{"formula": "In2Al2N3As", "sg": "Cm, #8", "case": "+2.4% [010] uniaxial strain", "xc": "PET-OMAD-S (machine-learned potential)", "strain energy Es [meV atom⁻¹]": 2.377, "uniaxial tensile stress (negative in compression) [GPa]": 2.224}
{"formula": "ordered Sn0.875Si0.125", "sg": "P3m1, #156", "xc": "DFT-PBEsol", "volume [Å^3/atom]": 33}
{"formula": "SiO2", "sg": "P6322", "case": "+2.4% biaxial strain in the (10-10) plane", "xc": "non-SCC DFTB (tight binding)", "strain energy Es [meV atom⁻¹]": 10.03, "⟨σ∥⟩ (tension positive) [GPa]": 4.454}
{"formula": "ordered Zr0.5Ti0.5O2", "sg": "Pmma, #51", "case": "+0.75% [010] uniaxial strain", "xc": "DFT-PBEsol", "volume [Å^3/atom]": 13}